Simulation summary

compound & space group & method & remark & net moment [μB per atom] \\
\hline
fergusonite NbCeO$_4$ & - & r²SCAN & the magnetic order is undecided & 0.17 \\
cubic NiMgH$_3$ & #221 & r²SCAN & - & 0.00 \\